r2SCAN+SOC run on Sr2ZnGa4Al3 in P-4m2, neutral Ga vacancy (site 3 of 3), 30-atom cell finished: density of states within about 0.4 eV of the Fermi level = 0.265 states/eV per atom
r2SCAN+SOC run on ErMn2Si2 in I4/mmm, (100) slab, film 3.8 angstroms in thickness (remark: doubtful: it includes the strain energy of another functional's geometry) finished: surface energy = 1.91 J/m²